DFT results

DFT-LDA predicts that a bilayer of ZrSSe (S-Zr-Se from the bottom) on ZrSSe (Se-Zr-S from the bottom) sliding from AcB CaB to AcB AbC stacking (sites lettered from the bottom, anions in capitals) (remark: the same calculation in r2SCAN+rVV10 missed its lab check) has a width of a shear domain wall in the Frenkel–Kontorova model of 4.89 nm. rev-vdW-DF2 gives a sliding vdW homobilayer of GaS (0° twist, initial stacking AbbA BccB, final stacking AbbA CaaC) (at +4% biaxial strain, sites lettered from the bottom, anions in capitals) (remark: the same calculation in r2SCAN+rVV10 missed its lab check) a width of a shear domain wall in the Frenkel–Kontorova model of 3.75 nm. r2SCAN+rVV10 predicts that a bilayer of WSSe (Se-W-S from the bottom) on WSSe (S-W-Se from the bottom) sliding from AbA BcB to AbA CaC stacking (at +2% biaxial strain, sites lettered from the bottom, anions in capitals) (remark: this method missed its lab check) has a width of a shear domain wall in the Frenkel–Kontorova model of 4.36 nm. optB86b-vdW predicts that a bilayer of α-In2Se3-type Al2Te3 (fourfold side up) on α-In2Se3-type Al2Te3 (fourfold side down) sliding from AbBcA BaCcB to AbBcA CbAaC stacking (sites lettered from the bottom, anions in capitals) (remark: the same calculation in r2SCAN+rVV10 missed its lab check; sensitive to the choice of valence shells) has a width of a shear domain wall in the Frenkel–Kontorova model of 3.84 nm. r2SCAN+rVV10 gives a MoSSe homobilayer with atomic sequence S-Mo-Se-Se-Mo-S from the bottom, on the sliding pathway from AbA BcB to AbA CaC (under a vertical pressure of 2 GPa, sites lettered from the bottom, anions in capitals) (remark: this method missed its lab check) a width of a shear domain wall in the Frenkel–Kontorova model of 3.20 nm. rev-vdW-DF2 predicts that the AbBcBbA BcCaCcB → AbBcBbA CaAbAaC interlayer slide in parallel bilayer WSi2N4 (at -4% biaxial strain, sites lettered from the bottom, anions in capitals) (remark: the same calculation in r2SCAN+rVV10 missed its lab check) has a width of a shear domain wall in the Frenkel–Kontorova model of 8.73 nm. rev-vdW-DF2 gives a bilayer of WSiGeN4 (N-Si-N-W-N-Ge-N from the bottom) on WSiGeN4 (N-Ge-N-W-N-Si-N from the bottom) sliding from AbBcBbA BcCaCcB to AbBcBbA CaAbAaC stacking (sites lettered from the bottom, anions in capitals) (remark: the same calculation in r2SCAN+rVV10 missed its lab check) a width of a shear domain wall in the Frenkel–Kontorova model of 6.83 nm. r2SCAN+rVV10 gives the AbBcBbA BcCaCcB → AbBcBbA CaAbAaC interlayer slide in parallel bilayer MoSi2N4 (at -2% biaxial strain, sites lettered from the bottom, anions in capitals) (remark: this method missed its lab check) a width of a shear domain wall in the Frenkel–Kontorova model of 7.74 nm.